formula & symmetry & case & observed & method & calculated minimum direct energy gap [eV] \\
\hline
InGa2Al3As6 & P3m1 & on the lattice of InGa2Al3P6 & - & HSE06 & 1.573 \\
rubidium copper iodide (Rb$_3$CuI$_2$) & Immm & - & - & LDA & 2.341 \\
magnesium zinc thorium nitride (MgZnTh$_2$N$_4$) & Pmm2 & - & - & HSE06 & 1.518 \\
PH$_2$F$_3$ & Cmcm & - & - & GLLB-SC & 10.84 \\
sodium bismuth hydride (Na$_2$BiH) & I4mm & - & - & mTASK & 3.019 \\
LiNbO3-type zinc metastannate & R3c & +4.5% uniaxial strain along [1-100], other dimensions held & unstrained ZnSnO3 (R3c): band gap = 3.4 eV & r²SCAN & 1.635 \\
lithium gold oxide (LiAuO$_2$) & C2/m & - & - & TASK & 2.304 \\
K$_2$NaPO$_4$ & I-4 & on the lattice of K2NaSbO4 & - & GGA-PBEsol & 3.383 \\